Within TASK, B on Si's site near the interface of SiO2 on Si(001) (model 3) (7.7 Å into the Si from interface 1) (remark: one site in one model; shallow levels aren't counted) is found to have a stable charge state throughout the Si band gap of -1 e.